| crystal | case | functional | remark | C_Q(¹⁷O) [MHz] |
|---|---|---|---|---|
| amorphous oxide of In and Zn in the atomic ratio 1:5 | O atom (bonded to 1 In and 3 Zn; 3.12 Å from the defect) (the lower in coupling of 2 such) at an O vacancy (charge 0; the missing O was bonded to 3 In; nearest metals In at 1.8 Å, In at 1.9 Å, In at 2.3 Å, Zn at 3.1 Å and Zn at 3.2 Å) | LAK on r2SCAN geometries | such values missed their lab check; a learned potential made the glass | -2.40 |